Simulation summary

[PBEsol] MgZnTe2 in P-4m2: density ρ = 4.673 g/cm3, mean distance to the closest neighbouring atom = 2.681 angstrom, lattice constant a = 4.401 angstrom, lattice parameter c = 6.327 angstrom, avg. NN distance at the Te site (4 neighbors) = 2.711 angstrom
[PBE] HgSnSTe in R3m: density ρ = 7.431 g/cm3, mean distance to the closest neighbouring atom = 2.934 angstrom, lattice constant a = 4.255 angstrom, lattice parameter c = 20.48 angstrom, avg. NN distance at the Hg site (6 neighbors) = 2.999 angstrom
[PBE] Na2MnZnBi2 in P-4m2: density ρ = 6.156 g/cm3, mean distance to the closest neighbouring atom = 3.013 angstrom, lattice constant a = 4.526 angstrom, lattice parameter c = 7.695 angstrom, avg. NN distance at the Bi site (4 neighbors) = 2.866 angstrom
[PBE] rock-salt titanium nitride in Fm-3m, biaxial ε∥ = +3%, (001) plane: density ρ = 5.118 g/cm3, mean distance to the closest neighbouring atom = 2.098 angstrom, smallest first-neighbour distance of titanium = 2.098 angstrom, maximum first-shell bond length around titanium = 2.187 angstrom, strain along the (001) plane normal = -1.215 % [measured: unstrained TiN (Fm-3m): density = 5.43 g/cm³ (theoretical density)]
[PBE] zinc aluminum selenide in Fmm2: density ρ = 4.185 g/cm3, mean distance to the closest neighbouring atom = 2.442 angstrom [measured: ZnAl2Se4 (chalcopyrite type, I-4): density = 4.37 g/cm³]
[r2SCAN+D3(BJ)] TlGaSeTe in P63mc: density ρ = 6.566 g/cm3, mean distance to the closest neighbouring atom = 2.641 angstrom, lattice constant a = 4.059 angstrom, lattice parameter c = 17.04 angstrom, avg. NN distance at the Tl site (4 neighbors) = 2.786 angstrom
[rev-vdW-DF2] PbZrSe3 in R3m: density ρ = 6.534 g/cm3, mean distance to the closest neighbouring atom = 2.743 angstrom, lattice constant a = 3.866 angstrom, lattice parameter c = 31.54 angstrom, avg. NN distance at the Se site (3 neighbors) = 2.743 angstrom
[r2SCAN] Sc3Ga2Al3N8 in Pm: density ρ = 4.027 g/cm3, mean distance to the closest neighbouring atom = 1.934 angstrom, lattice constant a = 5.790 angstrom, unit-cell edge length b = 3.277 angstrom, lattice parameter c = 10.16 angstrom, conventional-cell β = 90.12 deg
[PBE] Hf3SiO8 in C2/m: density ρ = 8.254 g/cm3, mean distance to the closest neighbouring atom = 1.935 angstrom, conventional-cell β = 90.31 deg
[PBE] Ca2ScTaO6 in Amm2: density ρ = 4.960 g/cm3, mean distance to the closest neighbouring atom = 2.037 angstrom, lattice constant a = 8.091 angstrom, unit-cell edge length b = 5.691 angstrom, lattice parameter c = 5.847 angstrom, avg. NN distance at the Ca site (12 neighbors) = 2.878 angstrom
[PBE] VNb2N3 in Immm: density ρ = 7.550 g/cm3, mean distance to the closest neighbouring atom = 2.138 angstrom, lattice constant a = 3.063 angstrom, unit-cell edge length b = 4.353 angstrom, lattice parameter c = 9.199 angstrom, avg. NN distance at the V site (6 neighbors) = 2.124 angstrom
[LDA] InAl2N3 in P3m1: density ρ = 4.978 g/cm3, mean distance to the closest neighbouring atom = 1.904 angstrom, lattice constant a = 3.197 angstrom, lattice parameter c = 7.944 angstrom, avg. NN distance at the Al site (4 neighbors) = 1.916 angstrom